r2SCAN+rVV10 on rescaled rev-vdW-DF2 geometries predicts that C at a subsurface interstitial site of Si-terminated C54-TiSi₂(111) (axes a < b < c, 1.5 C atoms/nm², most stable site up to 2.15 Å deep) (remark: the same calculation in rev-vdW-DF2 missed its lab check on pure metals; the clean surface is partly reconstructed; a host atom moved far off its site; reference state: a host atom moved far off its site) has a ΔE vs. C(ads) of 0.90 eV.